Task: estimate the r2SCAN on HSE06 geometries result for the point defect K(Ga) in beta-gallium(III) oxide (space group C2/m) (charge +1, spin 3/2, on the Ga site with 4 O at a mean 1.84 Å, about C1 symmetry, nucleus: K with 6 O at 2.22 to 3.22 Å, part of the defect, 2.22 Å from the atom with the most spin) (remark: a lower, rearranged state exists).
Answer: spin density integrated over the atom's Voronoi cell 0.048 electrons

Task: estimate the PBEsol on HSE06 geometries result for C on Si's site next to Mg on Si's site in beta-Si3N4 (space group P63/m) (charge -1, spin 1/2, about C1 symmetry, nucleus: Si with 4 N at 1.68 to 1.75 Å, 3.25 Å from the atom with the most spin).
Answer: spin density integrated over the atom's Voronoi cell 0.007 electrons

Task: estimate the PBEsol on HSE06 geometries result for Cl on O's site next to interstitial F in monoclinic ZrO2 (space group P21/c) (charge +1, spin 1/2, on the O site with 3 Zr at a mean 2.09 Å, about C1 symmetry, nucleus: F with 3 Zr at 2.19 to 2.50 Å, 1 O at 2.40 Å and 1 Cl at 2.49 Å, part of the defect, 3.96 Å from the atom with the most spin) (remark: this charge is never the stable one).
Answer: spin density integrated over the atom's Voronoi cell 0.011 electrons

Task: estimate the DD-PBE0 on HSE06 geometries result for the Al(Zr)–W(Hf) complex in HZO (HfZrO4) (space group Pc) (polar orthorhombic phase, Hf and Zr in alternate (001) planes, charge -1, spin 1, about C1 symmetry, nucleus: Zr with 7 O at 2.04 to 2.28 Å, 3.46 Å from the atom with the most spin).
Answer: spin density integrated over the atom's Voronoi cell 0.005 electrons

Task: estimate the PBEsol on HSE06 geometries result for the F(O)–Mg(Hf) complex in monoclinic hafnia (space group P21/c) (charge 0, spin 1/2, on the O site with 3 Hf at a mean 2.08 Å, about C1 symmetry, nucleus: Hf with 7 O at 2.03 to 2.22 Å, 2.17 Å from the atom with the most spin) (remark: this charge is never the stable one).
Answer: spin density integrated over the atom's Voronoi cell -0.011 electrons

Q: What does PBEsol on HSE06 geometries give for the F(O)–Hf(La) complex in hexagonal lanthana (space group P-3m1) (charge -1, spin 1/2, on the O site with 6 La at a mean 2.73 Å, about C1 symmetry, nucleus: La with 7 O at 2.39 to 2.99 Å, 3.75 Å from the atom with the most spin) (remark: the cell is far too small for this state)?
A: The spin density integrated over the atom's Voronoi cell is 0.104 electrons.

Task: estimate the r2SCAN on HSE06 geometries result for the Bi(Si)–v(Si) complex in diamond cubic silicon (space group Fd-3m) (charge 0, spin 1/2, about Cs symmetry, nucleus: Si with 3 Si at 2.34 to 2.35 Å and 1 Bi at 2.71 Å, 4.52 Å from the atom with the most spin, mean of 2 alike) (remark: the ground state is unsure; may be spin-contaminated).
Answer: spin density integrated over the atom's Voronoi cell 0.091 electrons

Task: estimate the PBEsol on HSE06 geometries result for Mg on Si's site next to vanadium (V, which isn't a vacancy) on Si's site in 4H-SiC (space group P63mc) (4H polytype, charge +1, spin 1, on the hexagonal site of Si and the quasi-cubic site of Si, about Cs symmetry, nucleus: V with 4 C at 1.82 to 1.97 Å, part of the defect, 3.82 Å from the atom with the most spin).
Answer: spin density integrated over the atom's Voronoi cell 0.003 electrons

Q: What does hybrid DFT (HSE06) give for the Al(Si)–P(Si) complex in zircon-type hafnium orthosilicate (charge +1, spin 1/2, about Cs symmetry, nucleus: P with 4 O at 1.54 Å, part of the defect, 5.23 Å from the atom with the most spin)?
A: The spin density integrated over the atom's Voronoi cell is 0.000 electrons.

Task: estimate the DD-PBE0 on HSE06 geometries result for the C(Ge)–v(Ge) complex in germanium-I (at the measured lattice, charge -1, spin 1/2, about Cs symmetry, nucleus: Ge with 4 Ge at 2.44 to 2.45 Å, 6.43 Å from the atom with the most spin) (remark: sensitive to the k-mesh).
Answer: spin density integrated over the atom's Voronoi cell 0.011 electrons

Task: estimate the PBEsol on HSE06 geometries result for the Hf(Ge)–H(i) complex in quartz-type germania (charge 0, spin 1/2, about C1 symmetry, nucleus: Hf with 4 O at 1.91 to 2.02 Å, part of the defect, 3.07 Å from the atom with the most spin) (remark: this charge is never the stable one).
Answer: spin density integrated over the atom's Voronoi cell 0.053 electrons

Q: What does PBEsol on HSE06 geometries give for the Ga(Al)–Y(Al) complex in α-aluminum oxide (space group R-3c) (charge -1, spin 1/2, about C1 symmetry, nucleus: Y with 6 O at 2.03 to 2.34 Å, part of the defect, 2.75 Å from the atom with the most spin) (remark: this charge is never the stable one)?
A: The spin density integrated over the atom's Voronoi cell is 0.064 electrons.